Co3MoN4 (space group Pmn21) by r2SCAN (remark: without LO-TO splitting) => highest-frequency Γ mode without LO–TO splitting 680 1/cm
GaAl4P5 (space group I-4) by PBEsol (remark: without LO-TO splitting) => highest-frequency Γ mode without LO–TO splitting 436 1/cm
Co-Cu-Al compound CoCuAl (space group P4/nmm, no. 129) by PBEsol (remark: without LO-TO splitting) => highest-frequency Γ mode without LO–TO splitting 328 1/cm
Ti-Ni-Ir-Sn compound TiNiIrSn (space group I-4m2, no. 119) by r2SCAN (remark: doubtful: differences from other cells or methods may come from unequal k-meshes, smearings or other settings; without LO-TO splitting) => highest-frequency Γ mode without LO–TO splitting 256 1/cm